DFT results

We ran r2SCAN on CuAgCd₄Ga₂Se₈ (Pm) and found that its electron effective mass m* is 0.09 m₀.

We ran HSE06 on the ordered GeSe₀.₅Te₀.₅ (010) surface (Cm) (10.1 Å film) and found that its calculated direct band gap is 1.276 eV.